At the SevenNet-0 (machine-learned potential) level, ZnAlInO4 (R3m, rhombohedral) shows an enthalpy of formation of -2.1 eV atom⁻¹.